Calculated properties

Calculations on Lu3Al5O12 garnet(100) (terminated by half a layer of LuAl over 2 O, from the bulk band edges) with HSE06 hybrid DFT yield an ionization energy of 7.79 eV.
With r2SCAN+rVV10, we obtain for CuVO4(001) in Imma (terminated by 2 O over V, from the bulk band edges) an ionization energy of 7.85 eV.
As measured, ZnS (phase not stated) has an ionisation energy of 7.5 eV. With HSE06 hybrid DFT, we obtain for 15R-ZnS(10-14) in R3m (terminated by Zn over Zn and S, from the bulk band edges) an ionization energy of 6.22 eV.
Calculations on LuCuS2(10-12) in P3m1 (terminated by S over Cu, from the bulk band edges) with HSE06 hybrid DFT yield an ionization energy of 5.51 eV.
In the lab, Cu2O (Pn-3m) shows an ionisation energy of 5.15 eV (photoemission threshold). Calculations on cuprite Cu2O(110) (terminated by half a layer of Cu over CuO, from the bulk band edges) with HSE06 hybrid DFT yield an ionization energy of 5.13 eV.
With HSE06 hybrid DFT, we obtain for the (100) surface of rock-salt PbSe in Fm-3m (ending in PbSe over PbSe, from the bulk band edges) an ionization energy of 4.48 eV.
With HSE06 hybrid DFT, we obtain for CuScSnSeS2(010) in Cmcm (terminated by Sn over 2 S, from the bulk band edges) an ionization energy of 4.77 eV.
With HSE06 hybrid DFT, we obtain for the (100) surface of YAG (Y3Al5O12) in Ia-3d (ending in half a plane of YAl over 2 O, from the bulk band edges) an ionization energy of 7.63 eV.